Simulation summary

[evGW0@r2SCAN] In₈Te₂Se₃S₃ [#6], neutral antisite selenium on the sulfur sublattice (site 2 of 3), supercell of 32 atoms: calculated widest gap near the Fermi level = 1.336 eV, calculated gap between filled and empty levels = 1.336 eV
[AM05] Zn₂Mg₂CsAs₃ [#115], neutral cesium vacancy, 32-site supercell, all Δμ = 0 relative to the elemental phases (remark: doubtful: it includes the strain energy of another functional's geometry): formation energy = 2.46 eV
[PBEsol] Pt₂ScSi₂ [#129], titanium substitutional on scandium, site fraction 1/8: substitution energy = 1.12 eV
[HSE06] Zn₂CdS₂Te [#156], neutral tellurium vacancy, supercell of 24 atoms: calculated widest gap near the Fermi level = 1.548 eV, calculated gap between filled and empty levels = 1.548 eV
[PBEsol] Mg3ScPt12 [P4/mmm], neutral Mg-on-Pt antisite (site 5 of 5), 32-atom cell, from the pure elements: formation energy = -0.96 eV
[HSE06] AlCuCa [#139], (100) slab, 4.3 Å slab (remark: doubtful): calculated smallest direct gap = 0.318 eV
[rev-vdW-DF2] PtMnS₄ [#10] (remark: doubtful: it relaxed to a cell whose proportions differ from the given one's by over 8%): bulk modulus = 46 GPa
[r²SCAN] RaPo [Fm-3m]: lattice constant a = 7.399 Å
[PBEsol] Sc₄Sb₃Se [#65], tin substitutional on antimony (site 1 of 2), site fraction 1/12: density of states within about 0.4 eV of the Fermi level = 0.318 states/eV per atom
[LDA] W₂C [#162], bromine substitutional on carbon (site 1 of 2), site fraction 1/9 (remark: doubtful: it includes the strain energy of another functional's geometry): substitution energy = 7.27 eV
[PBEsol+DMFT] SrFe2PAs [I4mm], Sn substituting for As, 1 in 5: largest lasting moment of a d shell in the paramagnet = 0.316 μB, largest instantaneous moment of a d shell = 1.754 μB
[MACE-MPA-0 (machine-learned potential)] Ca3SiO5 [P63mc], neutral O vacancy (site 3 of 3), 36-atom cell, from the pure elements: formation energy = 6.11 eV
[HSEsol] Mo₃Zr₂Ge₄ [#14], (100) slab, 12.8 Å slab (remark: doubtful: it includes the strain energy of another functional's geometry): surface energy = 1.88 J/m²
[r²SCAN] Hf8Zr3TiN4 [C2/m]: density of states within about 0.4 eV of the Fermi level = 0.589 states/eV per atom, energy of mixing from Hf2TiN and Hf2ZrN in the Immm structure = 16.82 meV/atom
[r²SCAN] TiMn₂S₄ [#12], (110) slab, 9.4 Å slab: net magnetic moment = 1.20 μB per atom
[r²SCAN] ZnCd₃Te₄ [#6], neutral cadmium vacancy (site 3 of 3), supercell of 32 atoms: mean outward shift of the defect site's first shell of neighbours = -0.225 Å, largest shift of a host atom = 0.314 Å